{"formula": "Ni-for-Al substitution at the Σ7 [-111] (321) symmetrical tilt GB of RuAl (CsCl prototype)", "case": "number of solute atoms per unit GB area = 1.0 nm⁻²", "xc": "DFT (PBEsol)", "remark": "not checked against measurements", "lowest segregation energy relative to the same kind of site in bulk RuAl (negative if bound) [eV]": -0.32}